compound  theory  remark  result
gas-phase reaction SiH3(NsBu2) + HF → SiH2F(NsBu2) + H2  ωB97M-V//PBE0-D3(BJ)  -  reaction enthalpy at 298 K -146.3 kJ/mol; Gibbs energy of reaction at 298 K and 1 bar -136 kJ/mol; Gibbs energy of reaction at 500 K and 1 bar -130 kJ/mol; Gibbs energy of reaction at 700 K and 1 bar -124 kJ/mol
the gas-phase ligand exchange AlCl3 + SiH3N(CH3)2 → Al(N(CH3)2)Cl2 + SiH3Cl  r2SCAN-D4//ωB97X-D3(BJ)  not checked against measurements  reaction enthalpy at 298 K 9.9 kJ/mol